Q: What does DFT (PBEsol) give for Li3GdAg4 [Im-3m, no. 229]?
A: The calculated density is 6.832 g/cm3, the avg. NN distance rNN is 2.887 angstrom, the a-axis length is 6.667 angstrom, the mean Gd–neighbor distance (8 nearest neighbors) is 2.887 angstrom and the mean Li–neighbor distance (8 nearest neighbors) is 2.887 angstrom.

Q: What does DFT (r2SCAN) give for SnPb3Se4 [Pm-3m, no. 221]?
A: The calculated density is 7.569 g/cm3, the avg. NN distance rNN is 3.071 angstrom, the a-axis length is 6.142 angstrom, the mean Pb–neighbor distance (6 nearest neighbors) is 3.071 angstrom and the mean Sn–neighbor distance (6 nearest neighbors) is 3.071 angstrom.

Task: estimate the DFT (PBEsol) result for MgSc3 [Imm2, no. 44].
Answer: calculated density 2.845 g/cm3, avg. NN distance rNN 3.152 angstrom, a-axis length 3.241 angstrom, unit cell dimension b 10.41 angstrom, lattice parameter c 5.506 angstrom and mean Sc–neighbor distance (12 nearest neighbors) 3.205 angstrom

Task: estimate the DFT (r2SCAN) result for Cs2PtClF5 [I4mm, no. 107].
Answer: calculated density 4.946 g/cm3, avg. NN distance rNN 2.276 angstrom, a-axis length 6.839 angstrom, lattice parameter c 8.489 angstrom, mean nearest-neighbor distance dNN(F) 1.955 angstrom and mean nearest-neighbor distance dNN(Cl) 2.292 angstrom

As measured, BaMg2Sb2 (Al2CaSi2 type, P-3m1) has a density of 4.47 g/cm³ (X-ray density).
Task: estimate the DFT (PBEsol) result for BaMg2Sb2 [P4/nmm, no. 129].
Answer: calculated density 4.837 g/cm3, avg. NN distance rNN 3.019 angstrom, a-axis length 5.279 angstrom, lattice parameter c 10.58 angstrom and mean Sb–neighbor distance (4 nearest neighbors) 2.898 angstrom

Task: estimate the DFT (r2SCAN) result for Th2AsPTe2 [P-4m2, no. 115].
Answer: calculated density 8.412 g/cm3, avg. NN distance rNN 3.082 angstrom, mean As–neighbor distance (8 nearest neighbors) 3.016 angstrom and mean P–neighbor distance (8 nearest neighbors) 3.016 angstrom

Q: What does DFT (PBEsol) give for W14TaMo [I-42m, no. 121]?
A: The calculated density is 18.47 g/cm3, the avg. NN distance rNN is 2.581 angstrom, the a-axis length is 7.134 angstrom, the lattice parameter c is 10.07 angstrom, the mean Mo–neighbor distance (14 nearest neighbors) is 2.923 angstrom and the mean Ta–neighbor distance (14 nearest neighbors) is 2.938 angstrom.

Task: estimate the DFT (PBEsol) result for PdPtHgTe3 [C2/m, no. 12].
Answer: calculated density 10.19 g/cm3, avg. NN distance rNN 2.670 angstrom, a-axis length 13.68 angstrom, unit cell dimension b 7.915 angstrom, lattice parameter c 5.327 angstrom and conventional unit-cell parameter β 90.32 deg

Q: What does DFT (PBE) give for CuAu-ordered GaAs0.5P0.5?
A: The calculated density is 4.581 g/cm3, the avg. NN distance rNN is 2.420 angstrom, the mean As–neighbor distance (4 nearest neighbors) is 2.465 angstrom and the mean P–neighbor distance (4 nearest neighbors) is 2.405 angstrom.

Task: estimate the DFT (PBE) result for Sn2SiGeO8 [P1, no. 1].
Answer: calculated density 3.434 g/cm3, avg. NN distance rNN 1.794 angstrom, a-axis length 5.302 angstrom, unit cell dimension b 5.311 angstrom, lattice parameter c 9.222 angstrom and mean Si–neighbor distance (4 nearest neighbors) 1.640 angstrom

Task: estimate the DFT (PBEsol) result for Ba3SrSn4O12 [Pmm2, no. 25].
Answer: calculated density 6.938 g/cm3, avg. NN distance rNN 2.190 angstrom, a-axis length 5.819 angstrom, unit cell dimension b 8.209 angstrom, lattice parameter c 5.845 angstrom and mean Sr–neighbor distance (5 nearest neighbors) 2.703 angstrom

Task: estimate the DFT (PBEsol) result for Mn3VIn2B4 [Cm, no. 8].
Answer: calculated density 7.707 g/cm3, avg. NN distance rNN 2.068 angstrom, a-axis length 5.799 angstrom, unit cell dimension b 5.854 angstrom, lattice parameter c 6.370 angstrom and conventional unit-cell parameter β 103.2 deg

Q: What does DFT (PBEsol) give for Li2CdSiO4 [Pmn21, no. 31]?
A: The calculated density is 4.137 g/cm3, the avg. NN distance rNN is 1.786 angstrom, the a-axis length is 6.455 angstrom, the unit cell dimension b is 5.365 angstrom, the lattice parameter c is 5.062 angstrom and the mean Si–neighbor distance (4 nearest neighbors) is 1.649 angstrom.

Task: estimate the DFT (PBE) result for AlB3P4 [P-43m, no. 215].
Answer: calculated density 2.730 g/cm3, avg. NN distance rNN 2.063 angstrom, a-axis length 4.813 angstrom, mean B–neighbor distance (4 nearest neighbors) 2.038 angstrom and mean Al–neighbor distance (4 nearest neighbors) 2.238 angstrom

Q: What does DFT (r2SCAN) give for AlIn2NP2 [Pm]?
A: The calculated density is 4.648 g/cm3, the avg. NN distance rNN is 2.234 angstrom, the a-axis length is 6.684 angstrom, the unit cell dimension b is 3.812 angstrom, the lattice parameter c is 9.327 angstrom and the conventional unit-cell parameter β is 91.14 deg.

Task: estimate the DFT (PBEsol) result for Al2InGaTe4 [I222, no. 23].
Answer: calculated density 5.694 g/cm3, avg. NN distance rNN 2.844 angstrom, a-axis length 6.804 angstrom, unit cell dimension b 8.007 angstrom, lattice parameter c 8.017 angstrom and mean In–neighbor distance (4 nearest neighbors) 2.816 angstrom

Task: estimate the DFT (PBE) result for Si5C3SnGe [Cm].
Answer: calculated density 4.173 g/cm3, avg. NN distance rNN 2.025 angstrom, a-axis length 11.18 angstrom, unit cell dimension b 3.250 angstrom, lattice parameter c 8.996 angstrom and conventional unit-cell parameter β 116.4 deg

Task: estimate the DFT (PBEsol) result for BaCaMg8Y2 [P3m1].
Answer: calculated density 2.775 g/cm3, avg. NN distance rNN 3.198 angstrom, a-axis length 6.169 angstrom, lattice parameter c 9.979 angstrom, mean Ca–neighbor distance (16 nearest neighbors) 3.634 angstrom and mean Ba–neighbor distance (16 nearest neighbors) 3.677 angstrom

Task: estimate the DFT (PBEsol) result for Y4BiSbS3 [P-6m2, no. 187].
Answer: calculated density 5.375 g/cm3, avg. NN distance rNN 2.791 angstrom, a-axis length 8.371 angstrom, lattice parameter c 7.967 angstrom, mean Sb–neighbor distance (6 nearest neighbors) 3.132 angstrom and mean Bi–neighbor distance (6 nearest neighbors) 3.132 angstrom

Task: estimate the DFT (PBEsol) result for Ti3Co3SiGe2 [P-6, no. 174].
Answer: calculated density 6.959 g/cm3, avg. NN distance rNN 2.400 angstrom, a-axis length 6.040 angstrom, lattice parameter c 3.729 angstrom, mean Ge–neighbor distance (9 nearest neighbors) 2.494 angstrom and mean Si–neighbor distance (9 nearest neighbors) 2.472 angstrom

Q: What does DFT (PBE) give for Ca2Be4AsP3 [Cm, no. 8]?
A: The calculated density is 2.868 g/cm3, the avg. NN distance rNN is 2.368 angstrom, the a-axis length is 14.84 angstrom, the unit cell dimension b is 3.776 angstrom, the lattice parameter c is 6.540 angstrom and the conventional unit-cell parameter β is 116.1 deg.

Task: estimate the DFT (r2SCAN) result for ScIn3O6 [Cm].
Answer: calculated density 6.221 g/cm3, avg. NN distance rNN 2.076 angstrom, a-axis length 12.04 angstrom, unit cell dimension b 3.263 angstrom, lattice parameter c 6.886 angstrom and conventional unit-cell parameter β 106.6 deg

As measured, AlP3O9 (tetragonal) has a density of 2.78 g/cm³.
Task: estimate the DFT (PBE) result for AlP3O9 (aluminium metaphosphate) [Cc, no. 9].
Answer: calculated density 2.772 g/cm3, avg. NN distance rNN 1.547 angstrom, a-axis length 13.07 angstrom, unit cell dimension b 6.395 angstrom, lattice parameter c 9.382 angstrom and conventional unit-cell parameter β 126.3 deg

Task: estimate the DFT (PBEsol) result for InGaPSb [Pm, no. 6].
Answer: calculated density 5.215 g/cm3, avg. NN distance rNN 2.488 angstrom, a-axis length 7.342 angstrom, unit cell dimension b 4.234 angstrom, lattice parameter c 10.36 angstrom and conventional unit-cell parameter β 90.05 deg